First-principles data

Task: estimate the r²SCAN ΔSCF on r²SCAN+rVV10 geometries result for a surface Al atom (bonded to 3 N; 1.9 Å below the adsorbate-free surface's top heavy atom) beside intact adsorbed ZnEt2 on AlN(0001) surface with three F atoms per four surface Al atoms (coverage 1.00 per nm²) (remark: its lab check passed, but had no case like this; the slab has an unscreened polarization field; at best metastable, as a reacted form is lower; a bond of the surface opens).
Answer: final-state (screening) part of the Al 2p3/2 shift (relative to the substrate's own line) 0.12 eV